- InGaSe2 (P-6m2): r2SCAN+rVV10 magnetic moment 0.0 μB/atom
- AlVWO6 (Cmmm): r2SCAN+U magnetic moment 0.0 μB/atom